DFT results

Sn2CdPbS4 in C2/m / PET-OMat-S (machine-learned potential) / lowest optical phonon at the zone centre (negative if imaginary): -42.86 cm⁻¹
LiNbO2 in P63/mmc, +2% biaxial strain in the (10-10) plane, other dimensions held / DFT (r2SCAN) / lowest optical phonon at the zone centre (negative if imaginary): 59.60 cm⁻¹ / mean electronic relative permittivity: 8.286 / long-wavelength refractive index (mean over directions): 2.878